Calculated properties

Calculations on La16Al15SbO48 in R3 (element: O) with HSE06, with a core hole and no reference yield an average O 1s core-electron binding energy (CEBE) computed with a core hole in HSE06 of 529.29 eV.